DFT results

Within LDA, Bi substituting for Sn in Pb2SnSSe2 in P-3m1 (1 in 4) is found to have a calculated energy of the lowest unoccupied state relative to the highest occupied state of 0.000 eV.
Within LDA, In(Ru) in trigonal SrRu2O6 in P-31m (with 16.7% indium) (remark: doubtful: the moment doesn't fit the electron count, so bands are partly filled on this k-mesh) is found to have a calculated energy of the lowest unoccupied state relative to the highest occupied state of 0.000 eV.
Li(Sb) (site 2 of 3) in trigonal SbTe in P-3m1 (site fraction 1/24) was studied in rVV10, where its calculated energy of the lowest unoccupied state relative to the highest occupied state equals 0.000 eV.
Neutral V(Sb) (next to 1 Al and 3 In) in monoclinic In5Al2As4Sb3 in Cm (calculated in a cell of 28 atoms) was studied in AM05, where its calculated energy of the lowest unoccupied state relative to the highest occupied state equals 0.000 eV.